a-InZnO (In:Zn = 5:1), In atom (bonded to 5 O; 3.69 Å from the defect) at an O vacancy holding two H (charge 0; as two H on metals; the missing O was bonded to 3 In; nearest metals In at 2.0 Å, In at 2.3 Å, In at 2.5 Å, Zn at 2.9 Å and In at 3.4 Å) / HSE06 on r2SCAN geometries (remark: such values missed their lab check, which had only other elements; a learned potential made the glass) / quadrupole coupling C_Q of ¹¹⁵In 128 MHz